| crystal | space group | method | remark | bulk-to-shear modulus ratio | P-wave velocity VP [km/s] | transverse acoustic velocity [km/s] | Debye-averaged speed of sound [km/s] | Debye temperature (ΘD) [K] | theoretical minimum κL [W/mK] |
|---|---|---|---|---|---|---|---|---|---|
| NiIrF6 | P-31c | r²SCAN+U | - | 1.89 | 4.06 | 2.26 | 2.51 | 328 | 0.92 |
| Ca₅Ge₄ | #12 | DFT (r2SCAN) | metallic, and in good metals electrons carry most of the heat | 1.38 | 5.04 | 3.06 | 3.38 | 341 | 0.71 |